1. Cd₂Mg₂SeS₃ (Cm, #8): PBE+D3(BJ) (remark: doubtful: it includes the strain energy of another functional's geometry) ΔH_mix relative to MgCdS₂ (P3m1) and MgCdSe₂ (P3m1) 8.935 meV atom⁻¹
2. Mg2Cd2Se3S (Cm): PBE+D3(BJ) (remark: doubtful: it includes the strain energy of another functional's geometry) ΔH_mix relative to MgCdS₂ (P3m1) and MgCdSe₂ (P3m1) 9.413 meV atom⁻¹